crystal; system; functional; remark; result
gaseous Ti(iPr)Cl3; name: trichloro(isopropyl)titanium; ωB97M-V//ωB97X-D3(BJ); not checked against measurements; "first vertical ionization energy 9.64 eV; IP_ad 8.87 eV; vertical electron affinity (VEA) 1.82 eV; adiabatic electron affinity 2.37 eV; anion vertical electron detachment energy (VEDE) 2.76 eV"
gaseous WCp; name: (cyclopentadienyl)tungsten; r2SCAN-D4//ωB97X-D3(BJ); "not checked against measurements; a ground state's spin is unsure; a structure keeps a stray imaginary mode"; "first vertical ionization energy 6.24 eV; vertical electron affinity (VEA) 0.75 eV; adiabatic electron affinity 0.79 eV"